Formula  Space group  Theory  Result  observed
hexagonal Pd2Cu5  P6/mmm, no. 191  DFT-PBE  net moment 0.00 μB/atom  -
tetragonal Y2Pt2Pb  P4/mbm, no. 127  DFT-r2SCAN  net moment 0.00 μB/atom  -
monoclinic CsNO2  P2_1/c, no. 14  r2SCAN+rVV10  energy of formation -1.05 eV/atom  CsNO2 (Pm-3m): formation enthalpy = -369.45 kJ/mol (298.15 K)
hexagonal ThRu6P4  P-6m2, no. 187  DFT-r2SCAN  net moment 0.00 μB/atom  -
orthorhombic CsRbPtGe  Ama2, no. 40  r2SCAN+rVV10  net moment 0.00 μB/atom  -
NiAs-type PdSb (10-10) surface  -  PET-MAD  energy of CH4's fragments side by side by a learned potential, which relaxed the structures 1.92 eV  -
Ca2MgH6  P-3m1  DFT-r2SCAN  calculated band gap 2.49 eV  -
cubic Tl3SbO3  P2_13, no. 198  r2SCAN+rVV10  energy of formation -0.98 eV/atom  -